First-principles data

According to r2SCAN meta-GGA, nitrogen substituting for oxygen together with added hydrogen near the amorphous Al2O3/amorphous InGaZnO4 interface (0.2 Å into the amorphous InGaZnO4 from interface 1) (remark: one site in one model; includes a wider rearrangement of the stack; not checked against measurements) has a binding energy (positive if bound) relative to a free H atom (charge +2 before and after) of 3.15 eV.

According to HISS, Ti on Si's site with added H near the HfO2/SiO2/Si0.75Ge0.25(001) interface, with Si0.75Ge0.25 strained to Si (3.2 Å into the Si0.75Ge0.25 from interface 1, the upper (001) face of Si0.75Ge0.25 against SiO2) (remark: one site in one model; the passivant doesn't stay bonded at the defect; includes a wider rearrangement of the stack; not checked against measurements) has a binding energy (positive if bound) relative to a free H atom (charge 0 before and after) of 2.10 eV and a binding energy (positive if bound) relative to a free H atom (Fermi level at the VBM of Si0.75Ge0.25) of 2.37 eV.

According to r2SCAN meta-GGA, the nitrogen-vacancy–hydrogen complex near the interface of Si3N4-capped polar GaN (1.4 Å into the GaN from interface 1, the Ga face, (0001), of GaN against Si3N4) (remark: one site in one model; the passivant doesn't stay bonded at the defect; the defect moves or rebonds away from this site; its depth differs with its charge; not checked against measurements) has a binding energy (positive if bound) relative to a free H atom (charge +1 before and after) of 2.55 eV and a binding energy (positive if bound) relative to a free H atom (charge 0 before and after) of 3.30 eV.

According to r2SCAN meta-GGA, Sn on Ga's site with added H near the interface of amorphous Al2O3 on β-Ga2O3(-201) (0.5 Å into the β-Ga2O3 from interface 1) (remark: one site in one model; not checked against measurements) has a binding energy (positive if bound) relative to a free H atom (charge +1 before and after) of 1.13 eV, a binding energy (positive if bound) relative to a free H atom (Fermi level at the VBM of β-Ga2O3) of 4.40 eV and a binding energy (positive if bound) relative to a free H atom (Fermi level at mid-gap of β-Ga2O3) of 2.89 eV.

At the r2SCAN meta-GGA level, C on Ga's site with added H near the interface of Al2O3 on GaN(0001) (3.3 Å into the GaN from interface 1, the Ga face, (0001), of GaN against Al2O3) (remark: one site in one model; not checked against measurements) shows a binding energy (positive if bound) relative to a free H atom (charge 0 before and after) of 3.52 eV and a binding energy (positive if bound) relative to a free H atom (Fermi level at the CBM of GaN) of 3.41 eV.

According to HSE06 hybrid DFT, Al on Si's site with added H near the interface of nitrided SiO2 on 4H-SiC(11-20) (2.1 Å into the 4H-SiC from interface 1) (remark: one site in one model; the passivant doesn't stay bonded at the defect; its depth differs with its charge; not checked against measurements) has a binding energy (positive if bound) relative to a free H atom (charge -1 before and after) of -0.34 eV.

At the HSE06 hybrid DFT level, carbon substituting for oxygen together with added hydrogen near the amorphous HfO2/amorphous InGa3Zn2O8 interface (1.9 Å into the amorphous InGa3Zn2O8 from interface 1) (remark: one site in one model; includes a wider rearrangement of the stack; the passivant doesn't stay bonded at the defect; not checked against measurements) shows a binding energy (positive if bound) relative to a free H atom (charge +4 before and after) of 0.54 eV and a binding energy (positive if bound) relative to a free H atom (charge +2 before and after) of 0.55 eV.

According to HSE06 hybrid DFT, oxygen vacancy with incorporated hydrogen near the interface between amorphous HfO2 and the amorphous Al2O3 beneath it (0.1 Å into the amorphous Al2O3 from interface 1) (remark: one site in one model; the defect moves or rebonds away from this site; a lower structure may be missing; the passivant doesn't stay bonded at the defect; its depth differs with its charge; not checked against measurements) has a binding energy (positive if bound) relative to a free H atom (Fermi level at mid-gap of amorphous HfO2) of 2.48 eV.

At the r2SCAN meta-GGA level, nitrogen substituting for oxygen together with added hydrogen near the amorphous SiO2/amorphous InGaZnO4 interface (3.0 Å into the amorphous InGaZnO4 from interface 1) (remark: one site in one model; includes a wider rearrangement of the stack; an unsure charge correction; its depth differs with its charge; the passivant doesn't stay bonded at the defect; not checked against measurements) shows a binding energy (positive if bound) relative to a free H atom (charge +3 before and after) of 2.92 eV.

According to HISS, the oxygen-vacancy–hydrogen complex near the interface of SiO2-capped polar GaN (1.2 Å into the amorphous SiO2 from interface 1, the Ga face, (0001), of GaN against SiO2) (remark: one site in one model; the passivant doesn't stay bonded at the defect; includes a wider rearrangement of the stack; not checked against measurements) has a binding energy (positive if bound) relative to a free H atom (Fermi level at the VBM of GaN) of 4.56 eV and a binding energy (positive if bound) relative to a free H atom (Fermi level at mid-gap of GaN) of 2.54 eV.

According to HISS, Ge on Ga's site with added H near the interface of Al2O3 on cation-terminated In0.5Ga0.5As(001) (3.6 Å into the In0.5Ga0.5As from interface 1, the upper cation-terminated (001) face of In0.5Ga0.5As against Al2O3) (remark: one site in one model; not checked against measurements) has a binding energy (positive if bound) relative to a free H atom (charge +1 before and after) of 0.87 eV, a binding energy (positive if bound) relative to a free H atom (charge 0 before and after) of 1.92 eV and a binding energy (positive if bound) relative to a free H atom (Fermi level at the CBM of In0.5Ga0.5As) of 1.36 eV.

According to HISS, an O dangling bond (backed by three Hf) with added H near the interface of amorphous HfO2 on monolayer MoS2 (1.5 Å into the amorphous HfO2 from interface 2) (remark: one site in one model; a lower structure may be missing; not checked against measurements) has a binding energy (positive if bound) relative to a free H atom (charge 0 before and after) of 5.09 eV, a binding energy (positive if bound) relative to a free H atom (Fermi level at mid-gap of monolayer MoS2) of 4.42 eV and a binding energy (positive if bound) relative to a free H atom (Fermi level at the CBM of monolayer MoS2) of 3.35 eV.